DFT results

HSE06 predicts that a neutral He interstitial in Cs2ZnS2 (Ibam) (30-atom cell, from the pure elements) (remark: doubtful: it includes the strain energy of another functional's geometry) has a formation enthalpy of 0.22 eV.

PBEsol gives HfTaSi(100) surface (P4/nmm) (7.6 Å slab) an average DOS within approximately ±0.2 eV of the Fermi level of 1.037 states/eV per atom.